TiF2(OH)3(H2O)²⁻ (aq), six-coordinate octahedral, total spin 1/2 by ωB97M-V/SMD//B3LYP-D4 with no outer waters → lowest Ti–F bond order (Wiberg) 0.41, Ti–F Wiberg bond index (highest value) 0.48, minimum titanium–hydroxide Wiberg bond index 0.51, maximum titanium–hydroxide bond order (Wiberg) 0.59, Wiberg bond index (WBI) of the Ti–water bond 0.17